Simulation summary

Formula; Space group; Theory; Remark; Magnetic moment [μB per atom]
Mn1 S6 Ta3; P6_322; r2SCAN+rVV10; -; 0.43
Cr1 In3 O6; R-3; r2SCAN; the magnetic order is undecided; 0.00
Mg2C3; Pnnm; r2SCAN; -; 0.00
Ag3 Ta1 Te4; P-43m; r2SCAN+rVV10; -; 0.00
Y7In3N2; I4/mmm; PBEsol; -; 0.00
hexagonal close-packed palladium; -; r2SCAN; -; 0.42
ordered InAs0.25P0.75; I-42m; r2SCAN+rVV10; -; 0.00
Ag1 Ge1 P3 Si1; Cm; r2SCAN+rVV10; -; 0.00